Simulation summary

GW (G₀W₀@r2SCAN) gives H2InI5 (P1) a calculated band gap of 4.29 eV.

N12-SX gives GaRhHfMg (F-43m) a density of states within about 0.2 eV of the Fermi level of 0.356 states/eV per atom and a mean Fermi velocity of 6.276 10⁵ m/s.